formula, system, functional, remark, IR intensity per cell from the dynamic dipole normal to the surface [km/mol]
α-cristobalite SiO₂(101) slab bearing 4.9 single silanols (≡Si-OH) per square nanometer of surface, "band of the Si-O stretch of OH bonded to Si (mixed with the motion of the slab's own bonds; 2 modes per cell) at the reacting site after the step O-HfCl3* + tBuOH → O-HfCl2(OtBu)* + HCl (earlier: HfCl4 binds at O-H and loses Cl as HCl), 1.6 nm² cell", r2SCAN+rVV10, not checked against measurements; the product may have lower forms, 58
"Si(100)-(2×1), with one H on each dimer atom", "band of the symmetric C-H stretch of CH3 bonded to C (4 modes per cell) at the reacting site after the step Si-H* + Ir(acac)3 → Si-Ir(acac)2* + Hacac, 1.2 nm² cell", GGA-PBEsol, not checked against measurements; the product may have lower forms, 3.9